Ge3SiO8 (P3221), (20-21) surface | DFT-r2SCAN | ionization potential (IP): 7.75 eV
Si2Se (010) surface (Cmcm) | r2SCAN+D4 | ionization potential (IP): 4.81 eV
Zn2SiSe4 (101) surface (I-42m) | DFT-r2SCAN | ionization potential (IP): 6.04 eV
VOBr (001) surface (Pmmn) | r2SCAN+rVV10 | ionization potential (IP): 5.78 eV
Sr5Nb4O15 (0001) surface (P-3c1) | DFT-r2SCAN | ionization potential (IP): 5.54 eV
CaSiO3 (110) surface (C2/c) | DFT-r2SCAN | ionization potential (IP): 6.39 eV
CaNi(SO4)2 (11-2) surface (C2/m) | r2SCAN+U | ionization potential (IP): 7.53 eV
MgNiO2 (10-14) surface (R-3m) | r2SCAN+U | ionization potential (IP): 4.97 eV
YZnPO (102) surface (P4/nmm) | r2SCAN+rVV10 | ionization potential (IP): 4.12 eV
TiSe3 (001) surface (P21/m) | r2SCAN+rVV10 | ionization potential (IP): 5.09 eV
RbSH (001) surface (P21/m) | r2SCAN+rVV10 | ionization potential (IP): 4.61 eV
monoclinic MnGeO3 (110) surface | r2SCAN+U | ionization potential (IP): 5.94 eV
Y3BiO7 (011) surface (Cmcm) | DFT-r2SCAN | ionization potential (IP): 6.09 eV
AgZn2F5 (021) surface (Cmcm) | r2SCAN+rVV10 | ionization potential (IP): 6.30 eV
LiAlCl4 (101) surface (P-42c) | DFT-r2SCAN | ionization potential (IP): 7.95 eV
orthorhombic LiInS2 (010) surface | DFT-r2SCAN | ionization potential (IP): 6.45 eV
CaReN3 (110) surface (C2/c) | DFT-r2SCAN | ionization potential (IP): 5.39 eV
NaAlP2S6 (110) surface (Fdd2) | DFT-r2SCAN | ionization potential (IP): 5.95 eV
LiNbO2 (0001) surface (P63/mmc) | DFT-r2SCAN | ionization potential (IP): 1.30 eV
BiGeTe3 (0001) surface (P-31m) | DFT-r2SCAN | ionization potential (IP): 5.34 eV
Ca4HfN4 (P-1), (01-1) surface | DFT-r2SCAN | ionization potential (IP): 2.43 eV
AgMg2InS4 (Pmn21), (110) surface | DFT-r2SCAN | ionization potential (IP): 6.13 eV
HgTeSe2 (P21/c), (001) surface | r2SCAN+rVV10 | ionization potential (IP): 5.05 eV
Ba2Zr7O16 (11-23) surface (R-3) | DFT-r2SCAN | ionization potential (IP): 6.24 eV